Computed values

Compound; Symmetry; Method; Remark; Mixing energy relative to Ag3In and Cd3In in the Pm-3m structure [meV per atom]
Cd5AgIn2; I4/mmm, no. 139; r²SCAN; doubtful: the cell and its end members may not have kept one structure; 10.45